DFT results

Crystal	Case	Method	Remark	Result
the aqueous cleavage of the Ta-O bond of TaO(OH)2-OTaO(OH)2 (a cluster model of Ta2O5) by F⁻	4 further explicit waters, etchant at 1 mol/L, a path on which the metal first binds the new group	r2SCAN-D4/SMD//B3LYP-D4	this method missed its lab check; the metal has fewer neighbors than in many solids, so may react far more easily than its film; the metal may hold too few waters; ωB97M-V's barriers on metals are below measured ones; forms with a further bridge, which can be much lower, were left out	largest free energy barrier at 25 °C measured from the reactants or any preceding minimum 55.4 kJ/mol; decadic logarithm of the Eyring–Polanyi rate per bond in s⁻¹ at 25 °C with etchant at 1 mol dm⁻³ 3.1
c-indium oxide	Mn at the In position (Mn_In), In site with 6 O ligands, mean bond length 2.18 Å, net spin moment 3 μB when the charge is +1 and 4 μB when it is 0, metastable geometry at charge 0	HISS	such values missed their lab check	vertical emission energy for radiative electron capture at charge state +1 0.09 eV; vertical absorption energy for exciting an electron from the defect at charge 0 to the conduction band 2.91 eV